NaBi2InO6 [R3] was studied in r2SCAN meta-GGA, where its elastic shear modulus equals 50.2 GPa and its E equals 130 GPa.

Within the Wannier-Mott model (on r2SCAN's masses and permittivity), PtSc6Cl10 [P-1] is found to have an excitonic binding energy E_B from the Mott–Wannier model of 0.215 eV and a Wannier-Mott exciton radius of 5.4 Å.

PtCuIn3Sn [R3m] was studied in r2SCAN+rVV10, from the optical spectrum, where its free-carrier plasma frequency ω_p equals 6.89 eV.

RbMgAlF6 [Imma] was studied in r2SCAN meta-GGA, where its net magnetic moment μ equals 0.00 μB/atom.

Within r2SCAN+rVV10, Ga7As5Se2I2 [Imm2] is found to have a m*_DOS,e of 0.14 mₑ, a minimum directional electron effective mass of 0.11 mₑ, an effective electron mass m_n* in the direction of largest mass of 0.21 mₑ, an energy separation to the next conduction band at the CBM of 0.60 eV, a density of states effective mass of holes m_dh of 1.51 mₑ and a minimum eigenvalue of the hole effective-mass tensor of 0.32 mₑ.

Within r2SCAN+U+rVV10, Cs2MnBr6 [Fm-3m] is found to have a m*_DOS,e of 4.82 mₑ, a smallest vertical gap to the next band up among states near the conduction band edge of 0.23 eV, a minimum directional electron effective mass of 1.72 mₑ, an effective electron mass m_n* in the direction of largest mass of 1.72 mₑ, an energy separation to the next conduction band at the CBM of 0.46 eV and a density of states effective mass of holes m_dh of 6.10 mₑ.

ScGaO2(OH)2 [Pm] was studied in r2SCAN+rVV10, where its formation enthalpy equals -2.24 eV atom⁻¹.

Within phonons at Γ and the response to a field (r2SCAN), InTiTaO6 [Pc] (temperature: 300, bands: hse06, carriers: holes, doping: 19) is found to have a static dielectric constant used in AMSET of 55.7 and an effective energy of the polar optical phonons of 62 meV.

Rb4MgZnO4 [I222] was studied in HSE06 hybrid DFT, where its volume per atom equals 19.1 Å3/atom.

K2TcH9 [P-62m] was studied in r2SCAN meta-GGA, where its net magnetic moment μ equals 0.00 μB/atom.

Within r2SCAN meta-GGA, Ti3AlC [Pm-3m] is found to have a density of 4.19 g/cm^3, an energy above the convex hull of competing phases of -15 meV atom⁻¹, a cohesion energy of 5.72 eV atom⁻¹ and a density of states at the Fermi level of 0.53 per eV per atom.

Within r2SCAN meta-GGA, RbCl [Pm-3m] is found to have a dn_avg/dP of 19.42 10⁻³ per GPa, a maximum stress-optic coefficient of 7.75 per TPa, a max. AOFM for longitudinal acoustic waves of 9.18 10⁻¹⁵ s³/kg and a largest Brillouin scattering figure of merit n⁷p²/ρv of 120 10⁻⁹ m² s/kg.

Ta2O3(SeO4)2 [R-3m] was studied in HSE06 hybrid DFT, where its calculated E_g^dir equals 4.45 eV.

BaSi2Se5 [Fd-3m] was studied in HSE06 hybrid DFT, where its calculated band gap equals 2.82 eV.

Within isotropic Eliashberg theory in PBEsol, antiperovskite Ca3GeN is found to have a T_c (isotropic Migdal–Eliashberg) of 0.4 K.

Ti2Ga4Te [P4/nmm] was studied in r2SCAN+rVV10, where its net magnetic moment μ equals 0.00 μB/atom.